First-principles data

With PBEsol, we obtain for Y<sub>2</sub>CuO<sub>4</sub> [I4/mmm] (on the lattice of Pr2CuO4) a mean distance to the nearest neighbour of 2.129 Å and a mean distance from the Y site to its 8 nearest neighbours of 2.457 Å. Calculations on MnCoP [Pnma] (-1.5% biaxial strain in the (100) plane, other dimensions held) with PBEsol yield a mean distance to the nearest neighbour of 2.201 Å, a shortest distance from P to its first shell of neighbours of 2.128 Å and a longest distance from P to its first shell of neighbours of 2.459 Å. Calculations on BeMg<sub>3</sub>Hg<sub>3</sub>Se<sub>7</sub> [R3m] (on the lattice of BeMg3Hg3S7) with LDA yield a mean distance to the nearest neighbour of 2.380 Å and a mean distance from the Se site to its first shell of neighbours of 2.435 Å. With PBEsol, we obtain for Ta2O5 [Pmmn] (+2.25% uniaxial strain along [010], other dimensions held) a mean distance to the nearest neighbour of 1.950 Å, a shortest distance from Ta to its first shell of neighbours of 1.928 Å and a longest distance from Ta to its first shell of neighbours of 2.246 Å. Calculations on Ta<sub>3</sub>VO<sub>10</sub> [Pm] (on the lattice of Ta3NbO10) with PBE yield a mean distance to the nearest neighbour of 1.909 Å and a mean distance from the V site to its 6 nearest neighbours of 1.980 Å. Calculations on a freestanding sheet of NbS<sub>2</sub> (on the lattice of MoS2) with PBEsol yield a mean distance to the nearest neighbour of 2.427 Å, a height between the outermost atoms of 3.227 Å and a mean distance from the Nb site to its 6 nearest neighbours of 2.427 Å. Calculations on rutile SnO2 [P42/mnm] (+2.4% biaxial strain in the (110) plane, other dimensions held) with PBE yield a mean distance to the nearest neighbour of 2.117 Å, a shortest distance from O to its first shell of neighbours of 2.105 Å and a longest distance from O to its first shell of neighbours of 2.153 Å. Calculations on Ba<sub>2</sub>InNbO<sub>6</sub> [Amm2] (on the lattice of Pb2InNbO6) with PBE yield a mean distance to the nearest neighbour of 2.153 Å and a mean distance from the Ba site to its 3 nearest neighbours of 2.822 Å. Calculations on HfNiGeSi [Pm] (on the lattice of TiNiGeSi) with PBEsol yield a mean distance to the nearest neighbour of 2.396 Å and a mean distance from the Hf site to its 12 nearest neighbours of 2.815 Å. Calculations on a freestanding sheet of NbTeSe with PBEsol yield a mean distance to the nearest neighbour of 2.647 Å, a height between the outermost atoms of 3.486 Å, a lattice constant a of 3.526 Å and a mean distance from the Te site to its 3 nearest neighbours of 2.790 Å. Calculations on a freestanding sheet of Ga<sub>6</sub>Te<sub>3</sub>Se<sub>2</sub>S (+1.5% uniaxial strain along a shortest lattice vector) with PBE yield a mean distance to the nearest neighbour of 2.519 Å, a height between the outermost atoms of 4.934 Å, a shortest distance from Te to its first shell of neighbours of 2.656 Å, a longest distance from Te to its first shell of neighbours of 2.664 Å and a transverse strain in the plane of -0.302 %. With PBEsol, we obtain for CrTiCN [Pmmm] (+4.5% shear strain between [010] and [001]) a mean distance to the nearest neighbour of 2.065 Å, a shortest distance from Cr to its first shell of neighbours of 2.065 Å and a longest distance from Cr to its first shell of neighbours of 2.103 Å. With PBEsol, we obtain for a freestanding sheet of BiInSe<sub>2</sub>Te (-0.5% biaxial strain in its plane) a mean distance to the nearest neighbour of 2.826 Å, a height between the outermost atoms of 6.991 Å, a shortest distance from In to its first shell of neighbours of 2.689 Å and a longest distance from In to its first shell of neighbours of 2.689 Å. Calculations on AgIn [P-6m2] (+2% uniaxial strain along [11-20], other dimensions held) with PBEsol yield a mean distance to the nearest neighbour of 2.923 Å, a shortest distance from In to its first shell of neighbours of 2.923 Å and a longest distance from In to its first shell of neighbours of 3.255 Å. With PBE, we obtain for NbWO<sub>4</sub> [Cmmm] (-2.4% uniaxial strain along [100], other dimensions held) a mean distance to the nearest neighbour of 1.991 Å, a shortest distance from Nb to its first shell of neighbours of 2.046 Å and a longest distance from Nb to its first shell of neighbours of 2.050 Å. Calculations on LaBiTi<sub>2</sub>O<sub>6</sub> [P4/mmm] (on the lattice of LaBiAl2O6) with PBE yield a mean distance to the nearest neighbour of 2.050 Å and a mean distance from the Ti site to its 6 nearest neighbours of 1.903 Å.